Y4SbAsSe2 (space group P2/m, #10); HSE06; DOS within ~0.4 eV of EF 0.315 states/eV per atom
RhCo8 (space group I4/mmm, #139); GAM; DOS within ~0.4 eV of EF 1.066 states/eV per atom; spin polarization ratio near the Fermi energy -74.18 %; largest local spin magnetic moment μ_spin 1.826 μ_B
BaCu2Sb2 (space group P4/nmm, #129), neutral Ba vacancy (V_Ba), 30-site supercell; PBEsol; DOS within ~0.4 eV of EF 0.369 states/eV per atom
Y2CoZn (space group Fm-3m, #225); HSE06; DOS within ~0.4 eV of EF 0.541 states/eV per atom
Nb5Pt3O (space group P63/mcm), neutral Pt-on-Nb antisite (8-fold site), 36-atom cell; OFR2; DOS within ~0.4 eV of EF 0.675 states/eV per atom
Au5Ag6In3 (space group P3m1, #156); HSE06; DOS within ~0.4 eV of EF 0.230 states/eV per atom
Ca2Pt3NiGe4 (space group C222, #21); BEEF-vdW; DOS within ~0.4 eV of EF 0.519 states/eV per atom
MgLaSi2 (space group I41/amd, #141), neutral Mg vacancy (V_Mg), 32-site supercell; HSE06; DOS within ~0.4 eV of EF 0.241 states/eV per atom